r2SCAN + Landauer transport predicts that the C11b MoSi2(110) / 1 atomic plane of rock-salt TiN(001) / C11b MoSi2(110) junction (bottom layer first, near-coincidence cell with 6, 12 and 6 surface unit cells, strain no more than 2.5%, twist angles between neighbouring crystals' close-packed directions θ_1 = 3°, θ_2 = 3°) (remark: this method missed its lab check on sharp joins of pure metals; an idealized interface; a layer is distorted or partly rebuilt; sensitive to the cell, as the crystal has few channels) has a resistance-area product of 15.1 fΩ m², a ⟨R⟩, average electron reflection probability of 62.6 % and a Landauer conductance per unit cross-sectional area of 0.04136 ×10¹⁵ S/m². PBEsol gives the band of the Sn-H stretch of SnH3 bonded to Si (the higher in wavenumber of 2 such; one mode per cell) at the reacting site after the step SnH4(g) → SnH3* + H* (at the two atoms of one dimer (bare Si and bare Si)) on pristine Si(001)(2×1) (cell area 2.4 nm²) (remark: not checked against measurements; the product may have lower forms) an I_IR per cell (E ⊥ surface) of 54 km/mol. B3LYP-D4/C-PCM predicts that the aqueous H₃PO₄ etch reaction that breaks the In-O bond of [In(OH)₃-OSi(OH)₃]⁻ (In-silicate model cluster) (3 additional explicit waters, etchant concentration 1 mol/L, via initial coordination of the entering group to the metal) (remark: this method missed its lab check; the metal has fewer neighbors than in many solids, so may react far more easily than its film; the metal may hold too few waters; ωB97M-V's barriers on metals are below measured ones; forms with a further bridge, which can be much lower, were left out) has a Gibbs free energy increase at 25 °C between the two points that define the ωB97M-V barrier of 24.4 kJ mol⁻¹. rev-vdW-DF2 gives RhF on Rh(111) with 23.8 preadsorbed B atoms per nm² (surface cell area 1.01 nm²) (remark: the surface itself rearranges; a bond is so stretched that an adsorbate may be little more than its pieces; the layer rearranges into a lower form than its reference; the layer has a lower arrangement that the search missed) a Bader charge on the adsorbate (net) of -0.91 e, an adsorbate-induced work function change of -0.08 eV and an upper end of the adsorbate's harmonic vibrational spectrum of 591 cm^-1. RPBE-D3//r2SCAN+rVV10 predicts that MgCp2 adsorbed on amorphous Si3N4 with 4.3 NH2 and 4.3 NH per nm² (molecular adsorption, coverage 0.86 nm⁻²) (remark: not checked against measurements; partly dissociated, with a bond stretched by over 18%; one small patch, and a learned potential made the glass; the surface is metastable, as it has a lower form) has a binding energy to the surface (negative if bound) of -1.46 eV. r2SCAN+rVV10 gives dual cation-doped m-ZrO₂ (P21/c) with Ga on 6.25% and Sc on 6.25% of cation sites and charge-compensating vacancies on 3.12% of O sites (zero stress, one Zr₂₈Ga₂Sc₂O₆₂ special quasirandom structure (SQS)) (remark: not checked against measurements) an ε_∞ (mean) of 4.76. RPBE ΔSCF on r2SCAN+rVV10 geometries gives an O atom (bonded to N, and to Al of the surface) of intact adsorbed Co(CO)3(NO) on bare, unpassivated (110) NiAl (surface coverage 1.08 nm⁻²) (remark: not checked against measurements) an O 1s binding energy plus the adsorbate-free surface's work function minus the 1s binding energy of O bonded to N in gaseous Co(CO)₃(NO) of -5.13 eV. binary-encounter-Bethe (BEB) theory on Hartree-Fock orbitals with an ωB97M-V threshold predicts that gaseous InMe2(NMe2) (name: (dimethylamido)dimethylindium) (remark: not checked against measurements) has a total electron impact ionisation cross-section at 8 eV of 0.121 Å², a total electron impact ionisation cross-section at 10 eV of 0.588 Å², a total electron impact ionisation cross-section at 12 eV of 1.38 Å², a total electron impact ionisation cross-section at 15 eV of 2.89 Å², a total electron impact ionisation cross-section at 20 eV of 6.85 Å² and a total electron impact ionisation cross-section at 30 eV of 12.4 Å². harmonic transition-state theory on r2SCAN+rVV10//rev-vdW-DF2 gives N2H4* dissociation to 2 NH2* on Mo(110) pre-covered with 10.7 F atoms/nm² (1.12 nm² surface supercell) (remark: the same calculation in rev-vdW-DF2 missed its lab check on clean surfaces' barriers; the layer has a lower arrangement that the search missed; any barrier to entering the layer is left out) a log₁₀ of the reaction probability per gas-surface collision at 300 °C, without blocking by the layer of 0.0. r2SCAN + Boltzmann transport with a constant relaxation time predicts that Hf2Pd2In in P4/mbm (r2SCAN structure) (remark: this method missed its lab check on Hall coefficients for a constant mean free path; so anisotropic that a polycrystal's value can lie far from the mean) has an ordinary Hall coefficient R_0 at 295 K in a weak field parallel to a (negative for electron-like carriers) of 1.97 ×10⁻¹⁰ m³/C, an ordinary part of the weak-field Hall coefficient at 295 K for H//c (R_H < 0 if electron-like) of 7.92 ×10⁻¹⁰ m³/C and an ordinary Hall effect (OHE) coefficient averaged over orientations at 295 K (weak field, negative for electrons) of 3.95 ×10⁻¹⁰ m³/C. ωB97M-V//ωB97X-D3(BJ) predicts that the gas-phase dissociation Ni(NMe2)2⁺ → Ni(NMe2)⁺ + NMe2 (remark: not checked against measurements; a ground state's spin is unsure; spin-contaminated) has a D(0 K) of 2.74 eV. PBE0-D3(BJ) gives gaseous LaCp3(SMe2) a permanent dipole moment of 3.86 D, a HOMO level of -5.70 eV, a calculated ε_LUMO − ε_HOMO of 5.23 eV, a zero-point vibrational energy (ZPVE) of 860.9 kJ mol⁻¹, a standard molar entropy at 298 K of 625 J/(mol K) and a calculated harmonic wavenumber of the strongest IR absorption band of 779 cm^-1. PBEsol at r2SCAN's lattice gives a pair made of a nitrogen substitutional on carbon and an arsenic substitutional on silicon in 4H-silicon carbide (4H host, defect with charge 0 and Cs point-group symmetry) a mean N–Si distance (defect N to 3 Si neighbours) of 1.763 angstrom. HSE06 on r2SCAN geometries (VASP) predicts that As_Al at the ISF on the (111) plane in cubic aluminium phosphide in F-43m, No. 216 (q = 0) (remark: not checked against measurements) has a segregation energy at the site closest to the fault plane (negative = bound) of -0.139 eV. RPBE//rev-vdW-DF2 predicts that the (110) surface plane of cubic trimolybdenum silicide in Pm-3n, No. 223 (outer planes as cut: Mo2/Mo2/Si2/Mo2 at depths of 0.0/0.9/1.7/2.6 Å) (remark: not checked against measurements) has a work function of 4.4 eV. DD-PBE0 + transition-state theory with r2SCAN prefactors gives oxygen vacancy (V_O) in a-In₂O₃ (mean value over samples) (remark: a learned potential made the glass; not checked against measurements) a base-10 logarithm of the defect diffusivity in cm²/s at 100 °C in the +2 charge state of -16.6, a base-10 logarithm of the defect diffusivity in cm²/s at 200 °C in the +2 charge state of -13.4, a base-10 logarithm of the defect diffusivity in cm²/s at 300 °C in the +2 charge state of -11.3 and a base-10 logarithm of the defect diffusivity in cm²/s at 400 °C in the +2 charge state of -9.8. r2SCAN+rVV10 gives pseudomorphic Hf on TiN(111), with a full layer of O in the places of the next N (3 monolayers) (remark: an idealized termination) a Φ of 4.67 eV, a shortest distance between the first layer and substrate O atoms of 2.30 angstrom, a size of the outermost atomic layer's Hirshfeld spin moment, per atom of 0.45 μB and a surface d-band center vs. E_F, top layer of 1.79 eV. r2SCAN gives a hydrogen substitutional on oxygen in orthorhombic HZO in Cmmm, No. 65 (at the 4g position coordinated by 1 Hf and 2 Zr atoms, mean bond length 2.10 Å) (remark: this charge state isn't settled) a nearest-neighbour H–Zr distance, charge state -2 of 2.06 angstrom and a distance of the H atom from the lattice site, charge -2 of 0.47 angstrom. r2SCAN+rVV10 predicts that a tin substitutional on sulfur in tungstenite (tungsten disulphide) in P6₃/mmc, No. 194 (remark: the spin is unsure) has an unpaired electron number in the q = +1 state of 1, an unpaired electron number in the q = -1 state of 1, an unpaired electron number in the q = -2 state of 0.0, a local magnetic moment on the Sn atom in charge state +1, within its PAW sphere of 0.11 μB and a local magnetic moment on the Sn atom in charge state -1, within its PAW sphere of 0.13 μB. harmonic transition-state theory on RPBE//rev-vdW-DF2 gives Al(C₂H₅)₃* → Al(C₂H₅)₂* + C₂H₅* on C₂H₅-precovered, Al-terminated θ-CuAl₂(001) (6.2 C₂H₅/nm²) (surface cell area 1.46 nm²) (remark: the surface itself rearranges; the layer rearranges into a higher form than its reference, and a lower one may exist; may be too fast, as any rise to the separated fragments isn't counted; the reactant is unbound in this method, so this means little) a log10 k_f(200 °C) in s⁻¹ of -39.4, a log10 k_f(300 °C) in s⁻¹ of -31.0 and a log10 k_f(400 °C) in s⁻¹ of -25.1. RPBE//r2SCAN+rVV10 predicts that the reaction Ga(CH3CN)* + 3 F* → Ga vacancy + GaF3(CH3CN)(g) at a top Ga atom (originally bonded to 3 F and 2 O) on fluorinated β-Ga₂O₃(010), θ(F) = 11.6 nm⁻² (1.37 nm² surface cell) (remark: not checked against measurements; the surface is metastable, as it has a lower form) has an energy cost of releasing the etch product from the surface into the gas phase of 2.07 eV. r2SCAN gives Be on Ta's site in B-Ta2O5 in C2/c (remark: this charge state isn't settled) a nearest-neighbour Be–O distance, charge state +3 of 1.57 angstrom, a distance of the Be atom from the lattice site, charge +3 of 1.64 angstrom, a nearest-neighbour Be–O distance, charge state +2 of 1.63 angstrom, a distance of the Be atom from the lattice site, charge +2 of 1.63 angstrom, a nearest-neighbour Be–O distance, charge state +1 of 1.56 angstrom and a distance of the Be atom from the lattice site, charge +1 of 0.92 angstrom. r2SCAN + Landauer transport gives the (22-43)[1-100] symmetric tilt grain boundary in hcp Re (remark: this method missed its lab check) a resistance-area product of 0.995 fΩ m², a ⟨R⟩, average electron reflection probability of 54.2 % and a Landauer conductance per unit cross-sectional area of 0.5449 ×10¹⁵ S/m². PBEsol at r2SCAN's lattice gives interstitial nitrogen in baddeleyite-type hafnia (C1 geometry, q = +2) a mean N–O distance (defect N to 2 O neighbours) of 1.369 angstrom.